At the r2SCAN+rVV10 level, a freestanding ZrO2 membrane with (-111) faces and 6 cation layers, derived from the monoclinic P21/c polymorph (no surface passivation, Sm incorporated on Zr sites of the second cation layer from the top, 2 per 44 Å² cell along with 1 oxygen vacancy) (remark: not checked against measurements; includes a move of the O vacancy to the surface) shows a solution energy (taking up bixbyite Sm2O3 and giving off monoclinic ZrO2) of 0.185 eV per Sm and a change on doping in the vacuum-level step (face near the dopants minus far face) of -0.26 eV.